According to r2SCAN+U+rVV10, triclinic Tl2FeSnCl6 (thallium iron tin chloride) in P-1, No. 2 has an effective mass of holes at an angle of 5° to [110] of 0.82 m0, an effective mass of holes at an angle of 10° to [1−10] of 2.0 m0 and a hole effective mass at 9° from the c* axis of 8.1 m0. At the r²SCAN level, CsRb2Sn2F7 in C2/m shows a hole effective mass along the b axis of 1.2 m0, a hole effective mass mh* at 2° from [100] of 1.2 m0 and a hole effective mass at 2° from the c* axis of 3.1 m0.